Simulation summary

fluorobenzoic acid [P2₁/c, monoclinic] | r²SCAN+rVV10 | number of electrons in occupied 2p states per C atom: 2.7 | occupied C 2p band centre relative to the VBM: -4.48 eV | number of electrons in occupied 1s states per H atom: 0.6 | occupied H 1s band centre relative to the VBM: -5.59 eV | number of electrons in occupied 2p states per O atom: 4.7 | occupied O 2p band centre relative to the VBM: -3.83 eV
Zr₃Ni₂IrZn₃ [P6̄2m, hexagonal] | r²SCAN | mean Bader atomic volume of zirconium: 14.1 Å^3 | mean Bader atomic volume of nickel: 17.6 Å^3 | mean Bader atomic volume of iridium: 21.6 Å^3 | mean Bader atomic volume of zinc: 14.6 Å^3
Mg₃Rh₂Cu [Cmmm, orthorhombic] | r²SCAN | CIELAB lightness L*: 82 | a*: -1 | b* value: 7 | CIELAB chroma: 7
monoclinic Pt₃Si | r²SCAN | C46: 5.6 GPa